First-principles data

| Compound | Space group | Method | Atomic volume [Å³ per atom] |
|---|---|---|---|
| Sr3RuO5 | P4/mmm | r2SCAN | 14.7 |
| calcium yttrium oxide Ca₃YO₄ | I4/mmm, No. 139 | PBEsol | 13.4 |
| barium hafnium sulfide Ba₅Hf₄S₁₃ | I4/mmm, No. 139 | HSEsol | 25.0 |
| 3R-Ta₂CS₂ | - | vdW-DF-cx | 15.7 |
| zirconium chloride Zr₅Cl₄ | P-3m1, No. 164 | r2SCAN | 23.4 |
| PbBiTeI₃ | P-4m2, No. 115 | r²SCAN+rVV10 | 41.4 |
| lutetium ruthenium silicide LuRuSi₃ | Cmmm, No. 65 | r2SCAN | 16.6 |
| gallium hafnium molybdenum oxide GaHfMo₃O₈ | P6₃mc, No. 186 | r²SCAN+U | 12.3 |
| cubic CdO₂ | Pa-3, No. 205 | r2SCAN | 12.5 |
| magnesium zinc oxide MgZn₂O₃ | Imm2, No. 44 | HSE06 | 11.9 |
| zirconium aluminum carbide ZrAl₃C₃ | P6₃/mmc, No. 194 | PBEsol | 11.6 |
| HgGeS | P2₁/m, No. 11 | r²SCAN+rVV10 | 24.2 |